{"compound": "clean TiN(100)", "system": "C atom (bonded to O and W; one of 5 alike) of intact adsorbed W(CO)6, surface coverage 0.86 nm⁻²", "method": "r²SCAN+rVV10", "r(C-O) [Å]": 1.14, "r(C-W) [Å]": 2.08, "height above the topmost non-hydrogen atom of the adsorbate-free surface [Å]": 4.6}
{"compound": "Mo(110) (clean surface)", "system": "inhibitor layer of C6H6 (bound by C6H6 → C6H5* + ½ H2), slab cell with a surface area of 1.54 nm²", "method": "r²SCAN+rVV10", "remark": "this method missed its lab check on layers' densities and losses", "θ_sat, until sites run out or further molecules gain over 2.0 eV less than the first [molecules per nm²]": 2.6}
{"compound": "reaction CH3C(CH)CHC(CH2)CH3* + O* → CH3C(CH)CHC(CH)CH3* + OH* on the Ru(10-15) surface", "method": "RPBE//rev-vdW-DF2", "barrier height from the separately adsorbed reactants [eV]": 1.49}
{"compound": "fluorinated monoclinic ZrO2(-111), with 18.0 F per nm²", "system": "etch step HF(g) → F (on 1 Zr) + H (on 1 O) (HF splitting its H-F bond, starting over Zr and O), 1.33 nm² slab model", "method": "HSE06-D3(BJ)//r²SCAN+rVV10", "remark": "the surface is metastable, as it has a lower form", "calculated thin-slab bandgap (before the etch step, surface states included) [eV]": 5.85, "E_HOMO − E_vac of the slab before reaction [eV]": -10.5, "position of the slab's lowest empty level prior to reaction, with the vacuum level set to zero [eV]": -4.65, "calculated electronic band gap of the thin slab in the transition structure, with surface states included [eV]": 5.78}
{"compound": "TiPt8", "space_group": "I4/mmm", "system": "(111) top surface, current along [10-1], single crystal with fully diffuse surfaces", "method": "r²SCAN + a Boltzmann size-effect model", "remark": "not checked against measurements; its bulk resistivity comes from a calculation that missed its lab check", "295 K resistivity of a square nanowire, 5 nm × 5 nm cross-section [μΩ·cm]": 29.1, "295 K resistivity of a square nanowire, 10 nm × 10 nm cross-section [μΩ·cm]": 20.8, "295 K resistivity of a square nanowire, 20 nm × 20 nm cross-section [μΩ·cm]": 16.5}
{"compound": "Si(100)-2×1 covered by OH and H (one each per dimer), same-side OH arrangement along the dimer row", "system": "reaction O-H* + O-Si(SiCl3)Cl2* → (O)2Si(SiCl3)Cl* + HCl (later ligand exchange; following O-H* + Si2Cl6 → O-Si(SiCl3)Cl2* + HCl; the grafted Si is bonded to one O of the surface; SiCl3 = trichlorosilyl), lateral cell area of 1.18 nm²", "method": "rev-vdW-DF2//r²SCAN+rVV10", "remark": "not checked against measurements", "ΔE_rxn (separated products, best site found) [eV]": 0.45}
{"compound": "4L-WSe2 in the AbA-BcB-CbC-AcA configuration", "system": "stacking sequence read from the bottom up, capital letters denote anions", "method": "r²SCAN+rVV10", "van der Waals gap between the facing atomic planes of layers 1 and 2 from the bottom [Å]": 3.278, "van der Waals gap between the facing atomic planes of layers 2 and 3 from the bottom [Å]": 3.259, "van der Waals gap between the facing atomic planes of layers 3 and 4 from the bottom [Å]": 3.278}
{"compound": "gaseous SiH(OH)3", "system": "name: trihydroxysilane", "method": "ωB97M-V without VV10//ωB97X-D3(BJ)", "dipole moment μ [D]": 1.58}